DFT results

When LaMg2Ag [F-43m] is calculated with r2SCAN, the calculated band-gap energy is 0.00 eV.